third first-order saddle point in the Br2-driven aqueous oxidation of the In-N bond of the InN cluster model InCl2(H2O)-NH2, 3 further explicit waters, etchant at 1 mol/L, multistep oxidation; at this point: In-Br forms by B3LYP-D4/C-PCM → indium–nitrogen separation along the bond to the leaving group 2.314 angstrom, magnitude of the imaginary wavenumber 32 cm⁻¹, bond-forming In–Br distance 3.719 angstrom, angle between the forming bond and the leaving-group bond 63 degrees